Simulation summary

crystal, case, theory, remark, surface stress along the cell's 5.09 Å edge (positive if tensile) [N/m], surface stress perpendicular to the cell's 5.09 Å edge (positive if tensile) [N/m], magnitude of the shear surface stress along the cell's 5.09 Å edge [N/m]
unsupported 6-cation-layer HfO2 (010) slab cleaved from the monoclinic P21/c phase, peroxo groups on both surfaces from 2 additional O per 26 Å² on each, r²SCAN+rVV10, not checked against measurements, -0.53, 4.76, 1.31